Simulation summary

benzotriazole adsorbed on bare W(110), molecular adsorption, coverage 0.88 nm⁻² by vdW-DF2 -> shortest N_ads–W_surf bond distance 2.23 Å